Computed values

| Compound | Symmetry | Case | Theory | Surface energy per unit area [J/m²] |
|---|---|---|---|---|
| (100) SbSe3 surface | P4/mmm | 8.7 Å thick | PBEsol | 0.1 |